DFT results

With PBEsol, we obtain for C solute diffusion along the fcc-Au Σ7 (321)/[-111] symmetric tilt GB (remark: the same calculation in r2SCAN missed its lab check) a segregation energy relative to the most stable site in bulk Au (negative = favourable) of -0.95 eV.